At the hybrid DFT (HSE06) level, LiBa3RuO6 in R-3c shows a calculated bandgap energy of 2.9 eV. At the hybrid DFT (HSE06) level, KAl(SO4)2 in C2/m shows a calculated bandgap energy of 7.8 eV. According to hybrid DFT (HSE06), In3AsSe3 in Cm has a calculated bandgap energy of 0.9 eV. According to hybrid DFT (HSE06), Fr2Ag2ZrSe4 in C222 has a calculated bandgap energy of 2.6 eV. According to hybrid DFT (HSE06), LiV2O6H in C2/c has a calculated bandgap energy of 4.5 eV. At the hybrid DFT (HSE06) level, CsTaMoO6 in Imma shows a calculated bandgap energy of 3.5 eV. At the r2SCAN+rVV10 level, C10H14DyN3O10 in P-1 (remark: 4f levels left out) shows a calculated bandgap energy of 2.5 eV. At the hybrid DFT (HSE06) level, Ba2ZnGe2OS6 in P-421m shows a calculated bandgap energy of 3.4 eV. According to hybrid DFT (HSE06), Fr2Sb3 in Fmmm has a calculated bandgap energy of 0.6 eV. According to hybrid DFT (HSE06), Mg3Mn3(AsO4)4 in P21/c has a calculated bandgap energy of 3.6 eV. At the hybrid DFT (HSE06) level, Ac2FeRhO6 in P21/c shows a calculated bandgap energy of 2.8 eV. At the DFT (r2SCAN) level, Sc4InC2Bi in P-6m2 shows a calculated bandgap energy of 0.0 eV. According to hybrid DFT (HSE06), CrSi2 in Fddd has a calculated bandgap energy of 0.7 eV. As measured, CrSi2 (P6222) has a band gap of 0.34 eV (300 K, bulk sample). According to DFT (r2SCAN), Pd7GaP2Te2 in I4/mmm has a calculated bandgap energy of 0.0 eV. At the hybrid DFT (HSE06) level, LiScPaSe4 in Imma shows a calculated bandgap energy of 1.7 eV. At the hybrid DFT (HSE06) level, C18H28CoN14O2S2 in P-1 shows a calculated bandgap energy of 3.9 eV.